Simulation summary

We ran ωB97M-V/SMD//B3LYP-D4 on the conversion of Br₂ and GaCl₂(NH₂)(H₂O) to NH₂Br and GaBrCl₂(H₂O) in an aqueous medium (undissociated molecules at 1 mol/L in pure water, no explicit solvent) (remark: checked against only a few measurements) and found that its Δ_rG(25 °C) is 31.4 kJ mol⁻¹ and its electronic energy change of the reaction is 33.5 kJ mol⁻¹.
We ran PBEsol on wurtzite GaN co-doped with Ca (25% of cation sites) and Zr (25% of cation sites) (stress-free, one quasi-random Ga24Ca12Zr12N48 cell, lowest unconstrained path found for polarization reversal in 48 formula units) (remark: not checked against measurements) and found that its polarization reversal barrier is 37.2 meV per formula unit.
When the gold-oxygen pair (Au_Si–Oᵢ) in c-Si (charge +1, Cs symmetry) is calculated with HSE06 at r2SCAN's lattice, the O–Si separation averaged over 2 neighbours of the defect's oxygen atom (64-site supercell, single-k-point sampling) is 1.630 Å.
When W on Ga's site in ZnInGaO4 (R3m) (in the growth that favours it most, with chemical potentials relative to the elements of -0.36 eV for W and -0.8 eV for Ga) is calculated with r2SCAN with HSE06 band edges (remark: not checked against measurements), the defect formation energy of the +2 charge state for E_F at the valence band edge is -3.61 eV.
We ran transition-state theory on ωB97M-V//r2SCAN+rVV10 on tricarbonyl(trimethylenemethane)ruthenium adsorbed on a full inhibitor layer of pivalic acid (bound by tBuCOOH + OH* → C5H9O2* + H2O; 2.8 per nm²), less one molecule per cell, on a-SiO₂ (4.1 OH/nm²) (1.45 nm² cell, gas at 10 Pa) (remark: not checked against measurements; one patch of a glass that a learned potential made; the slab has a lower form; with estimated vibrations) and found that its base-10 logarithm of the equilibrium fractional coverage of the intact adsorbate at 250 °C, without reactions is -7.2.
We ran r2SCAN+rVV10 on a surface Si atom (bonded to O, Si and Ge, and to O of the adsorbate; 1.4 Å below the adsorbate-free surface's top heavy atom) beside reacted acetic acid (inserted into a surface Ge-Si bond) on (OH + H)/Si₀.₅Ge₀.₅(100) (Si–OH and Ge–H on each dimer, alternate sides of the row) (coverage 0.82 per nm²) (remark: one random arrangement of the alloy; other products may be lower) and found that its r(Si-O) is 1.65 Å, its d_Si-Si is 2.35 Å, its r(Si-Ge) is 2.40 Å and its r(Si_surf–O_ads) is 1.66 Å.
When a carbon interstitial defect (Cᵢ) in Ta (Im-3m) (most stable site, C next to 6 Ta) is calculated with r2SCAN, the closest C-Ta contact is 2.05 Å and the d(C–nearest ideal Ta site) is 1.65 Å.
We ran RPA+rSE@PBEsol//r2SCAN+rVV10 on AlCl₃ on an initially clean (111) surface of Cu₂O (coverage 0.81 per nm², intact) (remark: not checked against measurements; distant slab atoms move, so it may depend on the cell's size; counts from the monomer, though the vapour can be largely dimers; the surface is metastable, as it has a lower form) and found that its adsorption energy, defined as E(adsorbate/surface) − E(surface) − E(free adsorbate) is -3.83 eV.
We ran rev-vdW-DF2 on the reaction Rh(cod)(Cp)* → Rh(cod)* + (Cp)* on Rh(111) precovered with 5.1 H per nm² (1.57 nm² cell, cod: 1,5-cyclooctadiene) (remark: this method missed its lab check on clean surfaces' barriers; the path may rise further; any barrier to entering the layer is left out; only an estimate, as no saddle converged) and found that its transition-state level on the energy profile, with the gas-phase reactant as zero is -0.92 eV.
We ran LAK on r2SCAN geometries on an In atom (neighbours O at 2.06, 2.08, 2.08 and 2.17 Å; nearest metal Ga at 3.15 Å; 2.14 Å from the defect) with the most spin in its sphere at an O vacancy (charge +1; the missing O was bonded to 3 In; nearest metals In at 2.1 Å, In at 2.3 Å, In at 2.4 Å, In at 2.8 Å and Ga at 3.7 Å) in amorphous indium gallium oxide with an atomic In:Ga ratio of 3:1 (remark: a learned potential made the glass; it may ionize in a larger cell; this form is never the stable one in HSE06) and found that its local s spin magnetization inside the PAW sphere is 0.040 electrons, its p component of the local spin magnetization in the PAW sphere is 0.035 electrons and its d-projected spin population within the atomic PAW sphere is 0.011 electrons.
When the gas-phase reaction Sn(NEt2)2 → Sn(NEt2) + NEt2 is calculated with a collision-limit estimate on r2SCAN-D4//PBE0-D3(BJ) (remark: not checked against measurements), the log10 of the upper limit to the high-pressure-limit rate constant (s⁻¹) at 200 °C is -4.3, the log10 of the upper limit to the high-pressure-limit rate constant (s⁻¹) at 300 °C is -0.1 and the log10 of the upper limit to the high-pressure-limit rate constant (s⁻¹) at 400 °C is 2.9.
When a single gas-phase pair of neutral Br and Te atoms (lowest electronic state found, relative to the separate atoms) is calculated with scalar-relativistic PBE0 (remark: not checked against measurements), the interatomic potential at 2.2 Å is -1.843 eV and the interatomic potential at 2.4 Å is -2.481 eV.